Calculated properties

1. La_Hf–V_O pair at the 180° domain wall lying in the (100) plane of the polar o-phase (Pca2₁) of Hf0.5Zr0.5O2, tetragonal distortion pattern reversed, polar layers aligned, cation layers alternating along c, charge state +1, defect pair at (0, 0, 0) and (-0.25, -0.25, 0.25) in the nonpolar parent cell, 3-fold coordinated O site, wall area 51 Å² per pair: r2SCAN on r2SCAN+rVV10 geometries (remark: not checked against measurements; a lower state, in which the wall leaves or distant rows reverse, isn't counted; the wall slides freely from some places; the wall is held partway through a step, so it depends on the defects' spacing; uncorrected for its images' field, which can attract the wall) E_bind (defect–wall, positive when attractive) 1.080 eV
2. a vacancy of O at the 180° domain wall on (010) in polar orthorhombic (Pca21) HfO2, with the tetragonal pattern reversed and the polar layers in register, which is locally Pbca, charge +2, defect at (0.25, 0.75, 0.25) of the non-polar parent's cell, 3-fold O site, one defect per 106 Å² of wall: r2SCAN+rVV10 (remark: not checked against measurements; uncorrected for its images' field, which can attract the wall) E_bind (defect–wall, positive when attractive) -0.002 eV, magnitude of the energy change of the defect from one domain to the other 0.000 eV
3. Sc in place of Al paired with Sc in place of Al at the 180° domain wall on (10-10) in wurtzite AlN, the zigzag inversion boundary IDB*, charge 0, defect at (0.333, 0.667, 0) and (0.333, -0.333, 0) of the non-polar parent's cell, one defect per 93 Å² of wall: r2SCAN+rVV10 (remark: not checked against measurements) E_bind (defect–wall, positive when attractive) 0.099 eV, magnitude of the energy change of the defect from one domain to the other 0.000 eV